Within r²SCAN+rVV10, Sr2InBiAs (P21/m) is found to have a states at the Fermi level per eV per atom of its element (As 4p) of 0.039. Within r2SCAN meta-GGA, monoclinic Nd5As2O10Cl (C2/m, No. 12) is found to have a quadrupole coupling size (Cl) of 7.66 MHz and a highest NQR line (Cl) of 4.29 MHz. monoclinic BaGa2PaBr8 (P2/m, No. 10) was studied in r²SCAN+rVV10, where its net moment equals 0.08 μB per atom. orthorhombic Sc2ZnAs (Amm2, No. 38) was studied in r2SCAN meta-GGA, where its nearest neighbours (Zn–As) equals 2.58 Å and its nearest neighbours (Sc–Zn) equals 2.76 Å. Within GW (G0W0 from r²SCAN), monoclinic tantalum(V) oxide (C2, No. 5) is found to have a computed band gap of 4.02 eV. When Ta2O5 (phase not stated) is measured, the band gap is 4.0 eV. hexagonal HfAu2Zn (P63/mmc, No. 194) was studied in r2SCAN meta-GGA, where its mean interband ε2 from 800 to 2500 nm equals 25. rhombohedral LaRu2RhGa4 (R-3m, No. 166) was studied in r2SCAN meta-GGA, where its energy of formation equals -0.53 eV per atom. monoclinic C6H4B2Cl6N2Se (C2/c, No. 15) was studied in r²SCAN+rVV10, where its quadrupole coupling size (N) equals 1.59 MHz, its highest NQR line (N) equals 1.20 MHz, its field gradient Vzz (Se) equals -47.1 ×10²¹ V/m² and its field gradient's asymmetry (Se) equals 0.93.